Computed values

sodium bisulfide [P21/m, No. 11]
functional: TPSS
remark: doubtful: it includes the strain energy of another functional's geometry
relative energy vs. the Pbcm polymorph: -9.48 meV per atom

tetragonal tungstic oxide [P4/ncc, No. 130]
functional: DFT (PBEsol)
relative energy vs. the Pbcm polymorph: 4.63 meV per atom